Simulation summary

[mBJ] SnGe₂SiO₈ in C2: electron effective mass = 0.79 electron masses
[rev-vdW-DF2] MgGeO₂ in Cmc2₁: electron effective mass = 0.42 electron masses